Simulation summary

AlGa₂PAs₂ (space group Pm, #6) (+2% biaxial strain in the (001) plane, other dimensions held) was studied in HSE06@PBE, where its calculated minimum direct band gap equals 1.678 eV. ordered LiCl₀.₅Br₀.₅ (space group P3m1, #156) was studied in r2SCAN meta-GGA, where its heat of formation equals -1.94 eV per atom.